First-principles data

Na4Lu3In(P2S6)4 (space group R3) | DD-r2SCANH with spin-orbit coupling | theoretical band gap Eg: 4.10 eV
Ir3O (space group P-3) | SCAN (remark: the magnetic order is undecided) | maximum magnetic moment on an individual atom: 0.10 Bohr magnetons | net magnetization: 0.09 T | Fermi-level spin polarization magnitude: 16 % | FM stabilisation energy against the most favourable competing order: 3 meV per magnetic atom
LaAg2AlS4 (space group I222) | DFT-HSE06 | theoretical smallest direct band-gap energy Eg,dir: 1.50 eV | theoretical band gap with SOC: 1.14 eV | volumetric mass density: 4.86 g/cm³ | signed distance to the hull of all other phases (positive above): 69 meV atom⁻¹
Y3Ni2ZnN (space group Fd-3m) | DFT-r2SCAN | volumetric mass density: 6.43 g/cm³ | signed distance to the hull of all other phases (positive above): 108 meV atom⁻¹ | energy of cohesion: 4.75 eV per atom | density of states at the Fermi level: 0.61 per eV per atom
Ti2TaNbRe2Au2 (space group Pmma), (001) surface | DFT-r2SCAN (remark: on (001), next to Au) | ΔE‡_diss from H2O(g) (r²SCAN): 0.91 eV | Ea(H2O* dissociation, r2SCAN): 1.21 eV | r2SCAN TS energy for H2O dissociation relative to the gas-phase molecule and clean surface: 0.91 eV | E_ads(dissociated H2O, adjacent fragments, r2SCAN): 0.32 eV
Ca3Al2Ge3O12 (space group Ia-3d) | DFT-PBEsol | volumetric mass density: 4.37 g/cm³ | signed distance to the hull of all other phases (positive above): -46 meV atom⁻¹ [experiment: density 4.37 g/cm³ (garnet, powder, buoyancy in n-octane)]
Cs2Cu2ThS4 (space group C2/m) | DFT-HSE06 | theoretical smallest direct band-gap energy Eg,dir: 2.10 eV | volumetric mass density: 5.29 g/cm³
Ca7Sc2O10 (space group Cmcm) | DFT-r2SCAN | modulus of rigidity: 70 GPa | E: 177 GPa
(12-32)-oriented Zr2W3Re surface (space group R-3m) | DFT (LDA) | workfunction: 4.19 eV
elemental silicon (space group I-43m) | DFT-r2SCAN | E_form: 0.11 eV per atom
TiTaAuB (space group Cmcm) | DFT-r2SCAN | compression modulus: 213 GPa
K2Pt2In (space group Immm) | r2SCAN+rVV10 | E_form: -0.30 eV per atom
Mo24Si47 (space group C2), treated as non-magnetic | DFT-r2SCAN | volumetric mass density: 6.30 g/cm³ | energy of cohesion: 5.42 eV per atom | density of states at the Fermi level: 0.26 per eV per atom
YRu4Ge2 (space group P4_2/mnm) | DFT-r2SCAN (remark: the magnetic order is undecided) | maximum magnetic moment on an individual atom: 0.08 Bohr magnetons | net magnetization: 0.03 T | Fermi-level spin polarization magnitude: 11 % | FM stabilisation energy against the most favourable competing order: 0.0 meV per magnetic atom
HgGaS2Cl (space group Pca21), (010) surface | band alignment in G0W0 (on r2SCAN's bands) | E_vac − E_VBM (G0W0, lowest-energy surface): 8.66 eV | E_vac − E_CBM (G_0W_0): 5.51 eV
Zr4Tl2C3 (space group P-3m1) | DFT-r2SCAN | magnetic moment per atom: 0.00 Bohr magnetons per atom
BiAl(BO3)2 (space group P6_3/m) | DFT-r2SCAN | magnetic moment per atom: 0.00 Bohr magnetons per atom
MnCoNiGa (space group P4_2/mmc) | DFT-r2SCAN | modulus of rigidity: 94 GPa | E: 239 GPa
Ag15CuCd8Ge8Se32 (space group P1) | HSEsol | volumetric mass density: 5.79 g/cm³ | signed distance to the hull of all other phases (positive above): 32 meV atom⁻¹
Bi14SnTcAs8S12 (space group P3m1) | r2SCAN+rVV10 | volumetric mass density: 7.39 g/cm³ | signed distance to the hull of all other phases (positive above): 114 meV atom⁻¹ | energy of cohesion: 3.17 eV per atom
NaCaAlTeO6 (space group P312) | DFT-HSE06 | theoretical smallest direct band-gap energy Eg,dir: 5.53 eV
ZnSn(BO3)2 (space group R-3) | DFT-r2SCAN | magnetic moment per atom: 0.00 Bohr magnetons per atom
Cs2Cd3S4 (space group Ibam), neutral V_Cd defect | DFT-r2SCAN | vacancy-induced change in total magnetic moment: 0.00 Bohr magnetons
ScAl (space group P4mm) | DFT-r2SCAN | E_form: -0.42 eV per atom